First-principles data

| Crystal | Space group | Theory | V/N [A^3/atom] |
|---|---|---|---|
| NbAl | Cmcm | vdW-DF3-opt2 | 16.9 |